compound & space group & functional & remark & formation energy from the elements [eV/atom] \\
\hline
tetragonal Co8 Nb1 Ta2 W1 & No. 115 & AM05 & doubtful: it includes the strain energy of another functional's geometry & -0.2 \\